r2SCAN meta-GGA predicts that rock-salt TiN (Fm-3m) has a density of 5.42 g/cc, an atomization energy per atom of 6.67 eV per atom and a density of states at the Fermi energy of 0.407 per eV per atom. Experiment gives it a density of 5.44 g/cm³ (cubic, theoretical density) and a cohesive energy of 6.62 eV per atom (NaCl type).
r2SCAN+rVV10 gives monoclinic In<sub>2</sub>Se<sub>5</sub> (C2/m, no. 12) a formation energy from the elements of -0.42 eV per atom.
r2SCAN meta-GGA predicts that triclinic Ca<sub>5</sub>Al<sub>2</sub>Si<sub>3</sub>O<sub>14</sub> (P1, no. 1) has a bulk modulus B of 70 GPa.
HSE06 hybrid DFT predicts that monoclinic ordered MgSiAs<sub>0.5</sub>P<sub>1.5</sub> (C2, no. 5) has a theoretical bandgap energy of 1.90 eV.
r2SCAN meta-GGA predicts that the (110) surface of ZrAu2 (I4/mmm) has a specific surface energy of 1.18 J/m².
r2SCAN meta-GGA gives TmNiIn4 (Cmcm) an atomic volume of 21.4 Å³ per atom.
r2SCAN+D4 gives the (01-15) rhombohedral aluminum telluride surface (R-3m, no. 166) (remark: perhaps lowered by a distortion) a specific surface energy of 0.20 J/m².
r2SCAN meta-GGA predicts that the (110) monoclinic Cu<sub>2</sub>HgGeSe<sub>2</sub>S<sub>2</sub> surface (C2, no. 5) has a specific surface energy of 0.41 J/m².